Calculated properties

Crystal  System  Functional  Remark  Result
In2O3 in the amorphous phase  In atom (bonded to 5 O; 3.20 Å from the defect) at an O vacancy holding one H (charge -1; as H on metal; the missing O was bonded to 3 In; nearest metals In at 2.1 Å, In at 2.4 Å, In at 2.5 Å, In at 3.2 Å and In at 3.6 Å)  LAK on r2SCAN geometries  such values missed their lab check, which had only other elements; a learned potential made the glass; it may ionize in a larger cell; metals trap two of the electrons, and in HSE06 such forms are almost never as stable as charge +1; includes a lasting rearrangement of the glass; the sign means little, as η is near 1  C_Q(¹¹⁵In) 321 MHz
amorphous In-Ga oxide (In:Ga = 3:1)  In atom (bonded to 5 O and 1 H; to 6 O without the defect; 1.94 Å from the defect) at an O vacancy holding two H (charge 0; as two H on metals; the missing O was bonded to 1 In and 2 Ga; nearest metals Ga at 1.9 Å, Ga at 2.0 Å, In at 2.3 Å, In at 3.2 Å and Ga at 3.2 Å)  LAK on r2SCAN geometries  such values missed their lab check, which had only other elements; a learned potential made the glass  C_Q(¹¹⁵In) -169 MHz
amorphous In-Ga-Zn-O (In:Ga:Zn = 4:1:1)  In atom (bonded to 6 O; to 5 O without the defect; 3.32 Å from the defect) at an O vacancy (charge +2; the missing O was bonded to 3 In and 1 Zn; nearest metals In at 2.4 Å, In at 2.6 Å, Zn at 2.6 Å, In at 2.7 Å and In at 3.3 Å)  r2SCAN  such values missed their lab check, which had only other elements; a learned potential made the glass  C_Q(¹¹⁵In) 224 MHz; electric field gradient asymmetry parameter 0.74
amorphous In-Ga-Zn-O (In:Ga:Zn = 2:1:1)  In atom (bonded to 6 O; 3.79 Å from the defect) at an O vacancy (charge 0; the missing O was bonded to 1 In and 2 Ga; nearest metals Ga at 1.6 Å, Ga at 1.6 Å, In at 2.1 Å, Zn at 3.2 Å and In at 3.2 Å)  LAK on r2SCAN geometries  such values missed their lab check, which had only other elements; a learned potential made the glass  C_Q(¹¹⁵In) -98 MHz
InGaZnO4 in the amorphous phase  In atom (neighbours O at 1.99, 2.02, 2.07 and 2.23 Å; nearest metal Zn at 2.97 Å; 2.47 Å from the defect) at an O vacancy (charge +2; the missing O was bonded to 1 In, 1 Ga and 1 Zn; nearest metals Ga at 2.1 Å, Zn at 2.1 Å, In at 2.5 Å, Ga at 3.0 Å and Zn at 3.4 Å)  r2SCAN  such values missed their lab check, which had only other elements; a learned potential made the glass  C_Q(¹¹⁵In) 386 MHz; electric field gradient asymmetry parameter 0.87
amorphous In-Ga-Zn-O (In:Ga:Zn = 4:2:3)  In atom (bonded to 5 O; 3.09 Å from the defect) at an O vacancy holding one H (charge +1; as H on metal; the missing O was bonded to 3 In and 1 Zn; nearest metals In at 1.9 Å, Zn at 2.0 Å, In at 2.5 Å, In at 3.1 Å and Zn at 3.5 Å)  LAK on r2SCAN geometries  such values missed their lab check, which had only other elements; a learned potential made the glass  C_Q(¹¹⁵In) -290 MHz
amorphous In-Ga-Zn-O (In:Ga:Zn = 3:1:2)  In atom (bonded to 6 O; 3.96 Å from the defect) at an O vacancy (charge 0; the missing O was bonded to 2 In and 1 Ga; nearest metals In at 1.7 Å, In at 1.9 Å, Ga at 2.3 Å, In at 3.3 Å and In at 3.7 Å)  LAK on r2SCAN geometries  such values missed their lab check, which had only other elements; a learned potential made the glass; it may ionize in a larger cell  C_Q(¹¹⁵In) -197 MHz
amorphous In-Ga-Zn oxide (In:Ga:Zn = 3:1:1)  In atom (bonded to 5 O; to 6 O without the defect; 2.45 Å from the defect) at an O vacancy (charge 0; the missing O was bonded to 3 In and 1 Ga; nearest metals In at 2.1 Å, In at 2.1 Å, Ga at 2.2 Å, In at 2.4 Å and In at 2.6 Å)  HSE06 on r2SCAN geometries  such values missed their lab check, which had only other elements; a learned potential made the glass; it may ionize in a larger cell  C_Q(¹¹⁵In) 190 MHz
amorphous In-Ga-Zn-O (In:Ga:Zn = 10:1:1)  In atom (bonded to 6 O; 3.53 Å from the defect) at interstitial H (charge +1; as a hydroxyl; nearest metals In at 2.5 Å, In at 2.6 Å, Zn at 2.8 Å, In at 3.1 Å and Ga at 3.3 Å)  LAK on r2SCAN geometries  such values missed their lab check, which had only other elements; a learned potential made the glass  C_Q(¹¹⁵In) -224 MHz
amorphous InZnO_x (In/Zn = 5/1)  In atom (bonded to 6 O; to 5 O without the defect; 3.98 Å from the defect) at interstitial H (charge +1; as a hydroxyl; nearest metals In at 2.4 Å, In at 2.5 Å, In at 2.6 Å, In at 2.8 Å and In at 3.3 Å)  LAK on r2SCAN geometries  such values missed their lab check, which had only other elements; a learned potential made the glass  C_Q(¹¹⁵In) 254 MHz